## CuPt₂ [I4/mmm, #139], (001) facet, 11.2 Å slab
PBEsol results
work function φ: 5.80 eV

## GaSrN [P4/nmm, #129], (110) facet, 10.7 Å slab
HSE06 results
work function φ: 2.88 eV

## MgRuGa, (100) film, about 10 Å thick (on the ordered crystal's own axes), with In for the outermost Ga
r²SCAN results
work function φ: 4.20 eV

## GaAu₂Zr [Fm3̄m, #225], (110) facet, 7.0 Å slab
PBEsol results
work function φ: 4.46 eV

## Al₂Ca₃Si₂ [Immm, #71], (100) facet, 10.2 Å slab
LDA results
work function φ: 3.96 eV

## Pt₂Sc₂Mg [P4/mbm, #127], (100) facet, 3.7 Å slab
LDA results
work function φ: 2.90 eV

## HgGeSb₂ [I4̄2d, #122], (110) facet, 6.7 Å slab
r²SCAN+SOC results
work function φ: 4.83 eV

## FePdTe₂ [P3̄m1, #164], (112̄0) facet, 8.0 Å slab
PBEsol results
work function φ: 4.37 eV